{"formula": "GdSc₃(BO₃)₄", "sg": "R32, No. 155", "xc": "r²SCAN", "magnetic moment [μB per atom]": 0.35}
{"formula": "Rh₃PtAl₄", "sg": "I4/mmm, No. 139", "xc": "r²SCAN", "formation energy from the elements [eV/atom]": -1.11}
{"formula": "CaCoN", "sg": "P4₂/mmc, No. 131", "xc": "r²SCAN", "magnetic moment [μB per atom]": 0.00}
{"formula": "Li4GdCd4", "sg": "I4/mmm", "xc": "r²SCAN", "average volume per atom [Å^3/atom]": 19.9}